Simulation summary

AgSnY2 [Fm-3m] by DFT-PBEsol => D(E) averaged from about 0.2 eV below to about 0.2 eV above EF 0.971 states/eV per atom, average Fermi velocity 2.314 10⁵ m/s, modulus of rigidity (Hill average) 26.84 GPa, VRH-averaged elastic modulus E 71.85 GPa, elastic stiffness c11 92.33 GPa, elastic stiffness c12 64.94 GPa
Ba2Ca2SiGeO8 [Pm] by DFT-HSE06 => theoretical minimum direct energy gap 5.781 eV
In3La4Pt [Pmm2] by vdW-DF2 => D(E) averaged from about 0.2 eV below to about 0.2 eV above EF 1.305 states/eV per atom
Ga3InP2Sb2 [P-4m2] by DFT-r2SCAN => E_form -0.3 eV per atom